| Crystal | Symmetry | Method | Result |
|---|---|---|---|
| TaTcS4 | Pm | r2SCAN+rVV10 shifted to the HSE06 gap | direct contribution to the absorption coefficient at 589 nm 32 per μm |
| Bi6CrO12 | R-3 | r2SCAN shifted to the HSE06 gap | direct contribution to the absorption coefficient at 589 nm 45 per μm |
| ZnCsF4 | C2/c, No. 15 | r2SCAN shifted to the HSE06 gap | direct contribution to the absorption coefficient at 589 nm 33 per μm |
| C9H14Br5Cu2N | P-1, No. 2 | r2SCAN+rVV10 shifted to the HSE06 gap | direct contribution to the absorption coefficient at 589 nm 8.4 per μm |
| MnFeTe2 | P-4m2 | r2SCAN+rVV10 shifted to the HSE06 gap | direct contribution to the absorption coefficient at 589 nm 29 per μm; theoretical maximum power conversion efficiency of a 0.5 μm thick solar cell from direct absorption 16.8 % |
| RuCuTlCl6 | P2_1, No. 4 | r2SCAN+rVV10 shifted to the HSE06 gap | direct contribution to the absorption coefficient at 589 nm 14 per μm |
| Ca2BaF7 | C2/m, No. 12 | r2SCAN shifted to the HSE06 gap | direct contribution to the absorption coefficient at 589 nm 22 per μm |
| TaInTl2Cl8 | P2/m, No. 10 | r2SCAN+rVV10 shifted to the HSE06 gap | direct contribution to the absorption coefficient at 589 nm 9.4 per μm |
| Zr2I3Cl3 | Amm2, No. 38 | r2SCAN+rVV10 shifted to the HSE06 gap | direct contribution to the absorption coefficient at 589 nm 14 per μm |
| C17H16N4 | Pc, No. 7 | r2SCAN+rVV10 shifted to the HSE06 gap | direct contribution to the absorption coefficient at 589 nm 61 per μm; theoretical maximum power conversion efficiency of a 0.5 μm thick solar cell from direct absorption 13.2 % |